{"compound": "KO3Br", "space_group": "R3m", "system": "+3% shear strain between [0001] and [11-20]", "method": "PBEsol", "hole mass (harmonic mean over directions) [m_e]": 1.363, "energy relative to the unstrained cell [meV/atom]": 0.810, "shear stress [GPa]": 0.481}
{"compound": "Cd2Zn2S3Se", "space_group": "P3m1", "method": "PBEsol", "hole mass (harmonic mean over directions) [m_e]": 0.327, "shear modulus (Hill average) [GPa]": 20.85, "Young's modulus (Hill average) [GPa]": 56.45, "elastic constant C11 [GPa]": 90.19, "elastic constant C12 [GPa]": 48.59}
{"compound": "LiNbO3-type ZnGeO₃", "system": "+2% biaxial strain in the (0001) plane, other dimensions held", "method": "PBEsol", "hole mass (harmonic mean over directions) [m_e]": 3.036, "energy relative to the unstrained cell [meV/atom]": 12.02, "mean in-plane stress, positive in tension [GPa]": 10.08}
{"compound": "tetragonal ScY₂AlN₄", "space_group": "P-42m", "method": "PBEsol", "hole mass (harmonic mean over directions) [m_e]": 1.232, "shear modulus (Hill average) [GPa]": 35.07, "Young's modulus (Hill average) [GPa]": 96.97, "elastic constant C11 [GPa]": 180.5, "elastic constant C12 [GPa]": 117.7}